Calculated properties

Compound; Space group; System; Functional; Result
Ba1 La2 Te4; Cmcm, orthorhombic; (130) facet, terminated by BaTe over 2 Te; r2SCAN+rVV10; "outer atoms move out from slab middle (Ba) -0.30 Å; outer atoms move out from slab middle (Te) 0.34 Å"
potassium molybdate; C2/m, monoclinic; (100) facet, terminated by K over O, 2 O, K and MoO; r2SCAN meta-GGA; outer atoms move out from slab middle (K) -0.19 Å
Ag4Cu3F10; I4/mmm; (001) surface, ending in F over Ag; r2SCAN meta-GGA; outer atoms move out from slab middle (F) -0.02 Å
B1 Pt3; Imm2, orthorhombic; (010) facet, terminated by half a layer of PtB over Pt; r2SCAN meta-GGA; "outer atoms move out from slab middle (Pt) -0.33 Å; outer atoms move out from slab middle (B) -0.72 Å"
Ba3In2O6; I4/mmm; (103) surface, ending in Ba over 2 O; r2SCAN meta-GGA; outer atoms move out from slab middle (Ba) -0.14 Å
Cu2GaF6; Pnnm; (101) surface, ending in F over CuF; r2SCAN meta-GGA; outer atoms move out from slab middle (F) -0.35 Å
mullite-type Bi₂Fe₂Ga₂O₉; -; (010) facet, terminated by Bi over 2 O and Ga; r2SCAN+U; outer atoms move out from slab middle (Bi) -0.12 Å
ilmenite magnesium titanate; -; (101̄4) facet, terminated by O over 2 O; r2SCAN meta-GGA; outer atoms move out from slab middle (O) -0.07 Å
GdBe13; Fm-3c; (110) surface, ending in half a plane of GdBe over Be; r2SCAN meta-GGA; "outer atoms move out from slab middle (Be) 0.01 Å; outer atoms move out from slab middle (Gd) -0.07 Å"
Al2 Ga2 Yb1; I4/mmm, tetragonal; (101) facet, terminated by half a layer of Yb over Al; r2SCAN meta-GGA; outer atoms move out from slab middle (Yb) -0.38 Å
Co2 O11 Se2 V2; P2₁/m, monoclinic; (102̄) facet, terminated by 2 O (out of V₂O₂) over O, 2 V (out of V₂O₂), 4 O, Co₂O, Se, O, O₂Se, O₂Se, O, Se, Co₂O, 4 O and V₂O₂; r2SCAN+U; outer atoms move out from slab middle (O) -0.01 Å
Ba2 Ho1 In1 Se5; Cmc2₁, orthorhombic; (100) facet, terminated by half a layer of Ba2 Ho1 In1 Se5 over Ba2 Ho1 In1 Se5; r2SCAN+rVV10; "outer atoms move out from slab middle (Ba) -0.12 Å; outer atoms move out from slab middle (Ho) -0.56 Å; outer atoms move out from slab middle (In) -0.28 Å"
half-Heusler TbNiSb; -; (110) facet, terminated by TbNiSb over TbNiSb; r2SCAN meta-GGA; "outer atoms move out from slab middle (Tb) -0.03 Å; outer atoms move out from slab middle (Ni) -0.23 Å; outer atoms move out from slab middle (Sb) 0.08 Å"
α′-Ag₃In; -; (110) facet, terminated by half a layer of AgIn over 2 Ag; r2SCAN meta-GGA; "outer atoms move out from slab middle (Ag) -0.18 Å; outer atoms move out from slab middle (In) -0.06 Å"
K₂Co(HPO₃)₂·2H₂O; C2/m, monoclinic; (001) facet, terminated by H over O; r2SCAN+U; outer atoms move out from slab middle (H) 0.02 Å
Cs2HgO2; I4/mmm; (110) surface, ending in Cs2HgO2 over Cs2HgO2; r2SCAN+rVV10; "outer atoms move out from slab middle (O) -0.10 Å; outer atoms move out from slab middle (Cs) 0.03 Å; outer atoms move out from slab middle (Hg) -0.09 Å"
CTAS (CTAS); -; (101̄0) facet, terminated by O over Ca; r2SCAN meta-GGA; outer atoms move out from slab middle (O) -0.10 Å
lanthanum chromite; Pnma, orthorhombic; (121) facet, terminated by 4 O over O; r2SCAN+U; outer atoms move out from slab middle (O) -0.23 Å
Ba1 La2 N6 Ta2; I4/mmm, tetragonal; (001) facet, terminated by half a layer of Ba over 2 N; r2SCAN meta-GGA; outer atoms move out from slab middle (Ba) -0.38 Å
In1 Ni3; Pm3̄m, cubic; (111) facet, terminated by In1 Ni3 over In1 Ni3; r2SCAN meta-GGA; "outer atoms move out from slab middle (Ni) -0.14 Å; outer atoms move out from slab middle (In) 0.25 Å"
barium hexafluorosilicate; R3̄m, rhombohedral; (112̄0) facet, terminated by 2 F over BaSiF₂; r2SCAN meta-GGA; outer atoms move out from slab middle (F) 0.01 Å
B1 K1 N2 Na2; I4/mmm, tetragonal; (101) facet, terminated by half a layer of K over Na; r2SCAN meta-GGA; outer atoms move out from slab middle (K) -0.35 Å
Ru2 Y5; C2/c, monoclinic; (110) facet, terminated by Y over Ru; r2SCAN meta-GGA; outer atoms move out from slab middle (Y) -0.46 Å
ordered Ta₀.₅Nb₀.₅O₂; C2/m, monoclinic; (100) facet, terminated by O over Nb; r2SCAN meta-GGA; outer atoms move out from slab middle (O) -0.19 Å